First-principles data

At the RPBE level, trigonal TiWN (P3m1, No. 156) shows an E_f of -0.6 eV per atom.

According to GGA-PBEsol, cubic Ag (Fm-3m, No. 225) (biaxially strained by +0.75% in the (001) plane) has a ρ(300 K) of 2 micro-ohm cm. As measured, unstrained Ag (Fm-3m) has a resistivity of 1.6 μΩ cm (300 K).